Computed values

With HSE06, we obtain for Co3MnF12 (P-1) a density of 3.71 g/cm³.
With r2SCAN, we obtain for Li4AlOsO6 (C2) a density of 5.47 g/cm³, an energy above competing phases of -6 meV/atom and a cohesive energy of 5.12 eV/atom.
Experiment gives As2S3 (phase not stated) a density of 3.46 g/cm³ and a cohesive energy of 3.32 eV per atom (heats of formation). Calculations on hexagonal diarsenic trisulfide (P63cm, hexagonal) with r2SCAN+rVV10 yield a density of 3.20 g/cm³, an energy above competing phases of 26 meV/atom and a cohesive energy of 3.20 eV/atom.
With r2SCAN, we obtain for Ca2Ir6Pt3B6 (C222) a density of 13.10 g/cm³, a cohesive energy of 6.48 eV/atom and a states at Fermi level of 0.18 per eV per atom.
Calculations on tetragonal Mn2 O3 Zn1 (I-4m2, tetragonal) with r2SCAN yield a density of 4.96 g/cm³ and a cohesive energy of 4.55 eV/atom.
Calculations on cubic Co2 Mn1 Ta1 (Fm-3m, cubic) with r2SCAN yield a density of 11.16 g/cm³, a cohesive energy of 5.45 eV/atom and a states at Fermi level of 0.49 per eV per atom.
Calculations on orthorhombic Cs1 Pa2 Rb1 Se6 (Amm2, orthorhombic) with r2SCAN yield a density of 5.75 g/cm³, an energy above competing phases of 9 meV/atom and a cohesive energy of 4.56 eV/atom.
Calculations on monoclinic Ir1 Li2 O4 (P2/c, monoclinic) with r2SCAN yield a density of 6.00 g/cm³ and a cohesive energy of 4.44 eV/atom.
Calculations on Tl2CdTiTe4 (I-42m) with r2SCAN+rVV10 yield a density of 7.01 g/cm³ and a cohesive energy of 3.16 eV/atom.
With r2SCAN, we obtain for LuRhPtSnSi (P4/nmm) a density of 11.25 g/cm³, a cohesive energy of 5.67 eV/atom and a states at Fermi level of 0.35 per eV per atom.
Calculations on double perovskite La2CoIrO6 with r2SCAN+U yield a density of 8.25 g/cm³ and an energy above competing phases of -10 meV/atom.
With r2SCAN, we obtain for triclinic Li1 Na5 O7 Si2 (P-1, triclinic) a density of 2.70 g/cm³, an energy above competing phases of 17 meV/atom and a cohesive energy of 4.83 eV/atom.
With r2SCAN+D4, we obtain for triclinic Br3 H3 N1 P1 (P-1, triclinic) a density of 2.94 g/cm³.
Calculations on orthorhombic Fe1 O5 Sr4 (Pmmn, orthorhombic) with r2SCAN+U yield a density of 5.03 g/cm³.
Calculations on tetragonal In2 Na1 Rb1 Te4 (P4/nbm, tetragonal) with r2SCAN yield a density of 5.07 g/cm³, an energy above competing phases of 18 meV/atom and a cohesive energy of 2.77 eV/atom.
Calculations on LaPtIn (P-62m) with r2SCAN yield a density of 10.35 g/cm³, an energy above competing phases of -62 meV/atom, a cohesive energy of 5.11 eV/atom and a states at Fermi level of 0.79 per eV per atom.
With r2SCAN+rVV10, we obtain for trigonal Br1 Ga1 O3 Pb2 (P3, trigonal) a density of 6.57 g/cm³, an energy above competing phases of 121 meV/atom and a cohesive energy of 4.21 eV/atom.
Calculations on KFeF3 (R-3m) with r2SCAN yield a density of 3.65 g/cm³, an energy above competing phases of 12 meV/atom and a cohesive energy of 4.31 eV/atom.
Calculations on trigonal Cs1 Ho1 K2 O8 P2 (P-3m1, trigonal) with r2SCAN yield a density of 4.28 g/cm³ and an energy above competing phases of -18 meV/atom.
In experiments on BaAl2O4 (P63), the density is 3.99 g/cm³. With r2SCAN, we obtain for orthorhombic barium aluminum oxide (P212121, orthorhombic) a density of 4.07 g/cm³, an energy above competing phases of -22 meV/atom and a cohesive energy of 6.27 eV/atom.
Calculations on monoclinic Cr1 O6 V1 Y2 (P21/c, monoclinic) with PBE yield a density of 5.57 g/cm³, an energy above competing phases of 39 meV/atom and a cohesive energy of 6.51 eV/atom.
With r2SCAN, we obtain for GdPtAs (P-6m2) a density of 11.41 g/cm³, an energy above competing phases of 10 meV/atom, a cohesive energy of 5.54 eV/atom and a states at Fermi level of 0.28 per eV per atom.
Calculations on cubic Cd1 Ru1 Zr2 (Fm-3m, cubic) with r2SCAN yield a density of 8.49 g/cm³, an energy above competing phases of 190 meV/atom, a cohesive energy of 4.92 eV/atom and a states at Fermi level of 0.72 per eV per atom.
In experiments on GeS (Pnma), the cohesive energy is 715 kJ/mol, or 3.71 eV per atom (heats of formation). In experiments on GeS (amorphous), the density is 3.31 g/cm³ (freshly precipitated powder). Calculations on rock-salt germanium(II) sulfide with PBE yield a density of 4.33 g/cm³, a cohesive energy of 3.61 eV/atom and a states at Fermi level of 0.00 per eV per atom.
Calculations on BaCoTeO6 (P6322) with r2SCAN+U yield a density of 5.39 g/cm³ and an energy above competing phases of 0 meV/atom.
With r2SCAN+rVV10, we obtain for monoclinic K4 S10 Sn2 Zr3 (C2, monoclinic) a density of 3.39 g/cm³, an energy above competing phases of 3 meV/atom and a cohesive energy of 4.62 eV/atom.
Calculations on hexagonal I1 Pr3 Ru3 (P-62m, hexagonal) with r2SCAN yield a density of 6.74 g/cm³, an energy above competing phases of 64 meV/atom and a states at Fermi level of 0.79 per eV per atom.
Experimentally, FeOCl (Pmmn) has a density of 3.606 g/cm³ (single crystal, X-ray density). With r2SCAN+rVV10, we obtain for FeOCl (Pmmn) a density of 3.68 g/cm³, an energy above competing phases of 7 meV/atom and a cohesive energy of 4.50 eV/atom.
With PBE, we obtain for tetragonal Ba1 Cu2 P4 (I4/mmm, tetragonal) a density of 4.77 g/cm³, a cohesive energy of 3.72 eV/atom and a states at Fermi level of 0.29 per eV per atom.
When FeCl2 (CdCl2 type, R-3m) is measured, the density is 3.16 g/cm³ (artificial material). When FeCl2 (R-3m) is measured, the cohesive energy is 234 kcal/mol, or 3.38 eV per atom (298 K). Calculations on 1T-iron dichloride with r2SCAN+rVV10 yield a density of 3.33 g/cm³, an energy above competing phases of -125 meV/atom and a cohesive energy of 3.66 eV/atom.
With PBE, we obtain for hexagonal Fe3 Ga2 Si1 Zr3 (P-62m, hexagonal) (spin polarization neglected) a density of 7.28 g/cm³, a cohesive energy of 5.28 eV/atom and a states at Fermi level of 0.73 per eV per atom.
Calculations on RbCa(OH)3 (P1) with r2SCAN+rVV10 yield a density of 2.94 g/cm³ and a cohesive energy of 4.13 eV/atom.